DFT results

crystal & case & functional & remark & computed dopant-induced band-gap change ΔEg between host-derived band edges [eV] \\
\hline
InP (F-43m) with Ga on 6.25% of the In sites (1.2×10²¹ cm⁻³) & periodic array of neutral dopants, at the undoped r2SCAN+rVV10 lattice, no spin-orbit coupling & TASK on r2SCAN geometries & the same calculation in HSE06 missed its lab check & -0.048 \\
AlSb (F-43m) with Mg on 1.56% of the Al sites (2.7×10²⁰ cm⁻³) & periodic array of neutral dopants, at the undoped r2SCAN+rVV10 lattice, no spin-orbit coupling & LAK on r2SCAN geometries & the same calculation in HSE06 missed its lab check & -0.026 \\
Mg-doped InAlP2 (P-4m2, 1.4×10²¹ cm⁻³, 12.5% of In sites substituted) & ordered alloy phase, periodic dopants in the neutral charge state, undoped r2SCAN lattice vectors, spin-orbit effects omitted & TASK on r2SCAN geometries & the same calculation in HSE06 missed its lab check; the band edge that is followed isn't the host's outermost in this method & 0.054 \\
heavily doped CdTe (F-43m) with 6.25% substitution of Te by N ([N] = 9.0×10²⁰ cm⁻³) & periodic dopant array, charge state q = 0, cell fixed to the undoped r2SCAN+rVV10 lattice, no SOC & r²SCAN & the same calculation in HSE06 missed its lab check & -0.354 \\
MoTe2 (2H polytype, P63/mmc) containing 2.6×10²⁰ Nb atoms per cm³ on 2% of its Mo lattice sites & bulk layered material, ordered neutral dopants, lattice constants fixed at pristine r2SCAN+rVV10 values, SOC neglected & LAK on r2SCAN+rVV10 geometries & the same calculation in HSE06 missed its lab check & -0.018 \\
InN (P63mc) with Si on 2.78% of the In sites (8.9×10²⁰ cm⁻³) & periodic array of neutral dopants, at the undoped r2SCAN lattice, no spin-orbit coupling & HSE06 on r2SCAN geometries & this method missed its lab check & -0.079 \\
AlAs (F-43m) with Sn on 6.25% of the Al sites (1.4×10²¹ cm⁻³) & periodic array of neutral dopants, at the undoped r2SCAN lattice, no spin-orbit coupling & HSE06 on r2SCAN geometries & this method missed its lab check & -0.050 \\
MgZnO2, Pmc2₁ phase, with 12.5% of Zn replaced by In (2.6 × 10^21 cm^-3) & ordered alloy phase, periodic dopants in the neutral charge state, undoped r2SCAN lattice vectors, spin-orbit effects omitted & HSE06 on r2SCAN geometries & this method missed its lab check & -0.546 \\